When FrAg4Cl7 (Immm, orthorhombic) is calculated with r²SCAN+rVV10, the ρλ along the worst axis is 842 ×10⁻¹⁶ Ω m² and the spin polarization P of the electric current is -39 %.
When Ag4CuCl7 (Cm, monoclinic) is calculated with r²SCAN+rVV10, the formation energy per atom is -0.7 eV atom⁻¹.
When NaUO2Cl2 (Amm2) is calculated with r²SCAN+U, the minimum U–O interatomic distance is 2.06 Å, the minimum U–Cl interatomic distance is 2.70 Å and the minimum Na–Cl interatomic distance is 2.79 Å.
We ran r²SCAN+U on A-site-ordered perovskite SmCu3Mn4O12 and found that its C11 is 354 GPa, its C12 is 150 GPa and its C44 is 114 GPa.
We ran r²SCAN+rVV10 on H5As3O10 (P-1, triclinic) and found that its formation energy per atom is -1.2 eV atom⁻¹. As measured, (As2O5)3(H2O)5 (phase not stated) has a formation enthalpy of -1007.5 kcal/mol (298 K).
We ran r²SCAN + SOC on Fr2TaOCl5 (I4mm, tetragonal) and found that its spin-splitting energy ΔE (VB) is 0.00 meV and its energy separation of the spin-split conduction bands is 0.00 meV.
We ran hybrid DFT (HSE06) on LiTlMnI4 (I-4, tetragonal) and found that its magnitude of the largest Mn magnetic moment within atomic spheres is 4.57 μ_B.
We ran DFT (r2SCAN) on Na2Cu7O2(SeO3)4Cl4 (P-1, triclinic) and found that its CBM effective mass is 43.00 mₑ.
When LaPu2I6 (C2/m, monoclinic) is calculated with r²SCAN+rVV10, the orbital-resolved DOS at E_F for La 5d (eV⁻¹ per La atom) is 0.89, the orbital-resolved DOS at E_F for La 4f (eV⁻¹ per La atom) is 0.16, the orbital-resolved DOS at E_F for Pu 6d (eV⁻¹ per Pu atom) is 0.27, the orbital-resolved DOS at E_F for Pu 5f (eV⁻¹ per Pu atom) is 1.93 and the orbital-resolved DOS at E_F for I 5p (eV⁻¹ per I atom) is 0.036.
When ordered Sr0.5Ca0.5As (P-62m, hexagonal) is calculated with hybrid DFT (HSE06), the calculated energy band gap is 0.3 eV.
When La2AgAuGe2 (P3m1, trigonal) is calculated with DFT (r2SCAN), the reflectivity at 450 nm is 47 %, the reflectivity at 550 nm is 46 %, the reflectivity at 633 nm is 54 % and the reflectivity at 650 nm is 56 %.
When TlAgHg2Cl8 (P-1, triclinic) is calculated with r²SCAN+rVV10, the average Bader volume of Tl is 18.3 Å^3, the average Bader volume of Ag is 19.7 Å^3, the average Bader volume of Hg is 21.5 Å^3 and the average Bader volume of Cl is 29.2 Å^3.